| Compound | Space group | System | Functional | Remark | Result |
|---|---|---|---|---|---|
| Zr6RuIn(10-10) | R-3, rhombohedral | 9.3 Å slab | optB88-vdW | - | density of states within about 0.2 eV of the Fermi level 1.177 states/eV per atom |
| Sr2HfPtO6 | C2/m, monoclinic | In replacing Hf, sublattice concentration 1/4 | PBEsol | doubtful | net spin moment of the cell 0.296 μB; largest spin moment on one atom 0.032 μB |